Computed values

compound & case & functional & remark & result \\
\hline
Cr(CO)$_{6}$ on the bare ruthenium (0001) surface & non-dissociative adsorption, θ = 0.99 nm⁻² & vdW-DF2 & at best metastable, as a reacted form is lower in r2SCAN+rVV10 & shortest adsorbate–surface C–Ru distance 2.13 Å \\
CHNH2 adsorbed on Ru/Si-terminated CsCl-type RuSi(110) & - & rev-vdW-DF2 & - & shortest C-Ru distance (adsorbate C, surface Ru) 2.00 Å; C–H bond length in the adsorbate 1.10 Å; C–N bond length in the adsorbate 1.32 Å; N–H bond length in the adsorbate 1.02 Å \\